Computed values

## dried a-SiO₂ with strained, exposed Si sites and 1.4 free OH/nm², reaction [C4H9S]* + MoCl5 → Cl* + [C4H9S]MoCl4 at a full inhibitor layer of butanethiol (bound by BuSH → C4H9S* + H*; 0.7 per nm²), slab cell with a surface area of 1.45 nm²
rev-vdW-DF2//r²SCAN+rVV10 results
remark: not checked against measurements; an unconfirmed saddle; one patch of a glass that a learned potential made; the slab has a lower form
apparent barrier (transition state vs. separated reactants): 0.07 eV
barrier height measured from the adsorbed state: 0.80 eV